Calculated properties

Calculations on the manganese-boron pair (Mn_i–B_Si) in elemental silicon (charge +1, spin 5/2, about C3v symmetry, nucleus: Mn with 1 B at 2.21 Å and 9 Si at 2.48 to 2.82 Å, part of the defect and with the most spin) with HSE06 (remark: not checked against measurements) yield a quadrupole coupling eQVzz/h of ⁵⁵Mn of -21.4 MHz and a field-gradient asymmetry η of 0.00.